First-principles data

compound & symmetry & case & functional & remark & result \\
\hline
hexagonal Laves phase YbOs$_{2}$ & - & - & DFT (r2SCAN) & doubtful & density of states within about 0.4 eV of the Fermi level 2.958 states/eV per atom \\
LiFeSnPbO$_{6}$ & R3 & - & SCAN & doubtful: the run may have ended in a false, metastable or unconverged electronic or spin state & density of states within about 0.4 eV of the Fermi level 0.196 states/eV per atom; spin polarisation near the Fermi level -43.84 %; largest spin moment on one atom 1.442 μB \\
Mg$_{3}$Pd$_{4}$Al$_{2}$ & P$\bar{3}$m1 & neutral Mg vacancy (8-fold site), supercell of 36 atoms & DFT (PBEsol) & - & density of states within about 0.4 eV of the Fermi level 0.390 states/eV per atom \\
BaFeNiP$_{2}$ & C2 & neutral Ba vacancy, supercell of 30 atoms & DFT (r2SCAN) & - & density of states within about 0.4 eV of the Fermi level 0.489 states/eV per atom; net spin moment of the cell 0.000 μB; largest spin moment on one atom 2.391 μB \\
Ba$_{4}$Zn$_{3}$ & R$\bar{3}$m & neutral Ba vacancy (7-fold site), supercell of 28 atoms & HISS & - & density of states within about 0.4 eV of the Fermi level 0.891 states/eV per atom \\
HfFeNiSi$_{2}$ & I$\bar{4}$m2 & Si-site Zn, 1 of 10 replaced & DFT-LDA & - & density of states within about 0.4 eV of the Fermi level 0.637 states/eV per atom \\
CaNi$_{4}$O$_{8}$ & R$\bar{3}$m & Ni-site Sb (site 1 of 2), 25% Sb doping & DFT (r2SCAN) & - & density of states within about 0.4 eV of the Fermi level 0.067 states/eV per atom; spin polarisation near the Fermi level 99.73 %; net spin moment of the cell 3 μB; largest spin moment on one atom 0.866 μB \\
Mo$_{2}$V$_{2}$STe$_{7}$ & P3m1 & - & hybrid DFT (HSE06) & - & density of states within about 0.4 eV of the Fermi level 0.266 states/eV per atom; spin polarisation near the Fermi level 11.03 %; largest spin moment on one atom 1.706 μB \\
HfZr$_{4}$Se$_{7}$Te$_{3}$ & P3m1 & Zr-site Bi (site 1 of 4), 8.33% Bi doping & rVV10 & doubtful: the average over energy may be far from the value at the Fermi level itself, and can even change the other way & density of states within about 0.4 eV of the Fermi level 0.257 states/eV per atom \\
CaCo$_{3}$V$_{4}$O$_{12}$ & Im$\bar{3}$ & neutral Co antisite on the vanadium site, supercell of 40 atoms & DFT (r2SCAN) & doubtful & density of states within about 0.4 eV of the Fermi level 0.338 states/eV per atom; spin polarisation near the Fermi level 97.30 %; net spin moment of the cell 24 μB; largest spin moment on one atom 2.435 μB \\
copper(II) aluminate spinel & - & Al-site Nb, 1 of 8 replaced & DFT (PBEsol) & - & density of states within about 0.4 eV of the Fermi level 0.461 states/eV per atom; spin polarisation near the Fermi level -58.75 %; net spin moment of the cell 2 μB; largest spin moment on one atom 0.420 μB \\
Pt$_{3}$ZrTeSe$_{7}$ & P3m1 & Se-site P (site 7 of 7), 1 of 21 replaced & HSE06+D3(BJ) & doubtful: the average over energy may be far from the value at the Fermi level itself, and can even change the other way & density of states within about 0.4 eV of the Fermi level 0.124 states/eV per atom \\